DFT results

Q: What does LAK on r2SCAN geometries give for an O atom (bonded to 1 In, 1 Ga and 1 Zn; 3.05 Å from the defect) at interstitial H (charge +1; as a hydroxyl; nearest metals Ga at 2.3 Å, Zn at 2.4 Å, Zn at 2.6 Å, In at 2.8 Å and In at 2.8 Å) in InGaZnO₄ (amorphous) (remark: such values missed their lab check; a learned potential made the glass; includes a lasting rearrangement of the glass)?
A: The nuclear quadrupole coupling constant C_Q of ¹⁷O is 5.47 MHz.